{"formula": "Al", "sg": "#225", "case": "randomly distributed Nb_Al substitutional defects, 12.0 per 100 lattice sites", "xc": "PBEsol", "typical nearest-neighbor distance d(Nb–Nb) [angstrom]": 2.89, "typical shortest Nb–Al distance for each Nb atom [angstrom]": 2.77, "typical nearest-neighbor distance d(Al–Al) [angstrom]": 2.78}
{"formula": "Al₃Sc", "sg": "#221", "case": "randomly distributed Nb_Sc substitutional defects, 2.9 per 100 lattice sites, or 12% of the Sc sites", "xc": "PBEsol", "typical nearest-neighbor distance d(Nb–Nb) [angstrom]": 5.12, "typical shortest Nb–Sc distance for each Nb atom [angstrom]": 4.04, "typical shortest Nb–Al distance for each Nb atom [angstrom]": 2.84, "typical nearest-neighbor distance d(Sc–Sc) [angstrom]": 4.04, "typical shortest Sc–Al distance for each Sc atom [angstrom]": 2.86, "typical nearest-neighbor distance d(Al–Al) [angstrom]": 2.86}
{"formula": "amorphous-phase Ru₅₀Nb₅₀", "case": "melt-quenched", "xc": "PBEsol", "remark": "a learned potential made the glass", "typical Nb–Nb NN distance [angstrom]": 2.85, "typical d(Nb–nearest Ru) [angstrom]": 2.56, "typical Ru–Ru NN distance [angstrom]": 2.63}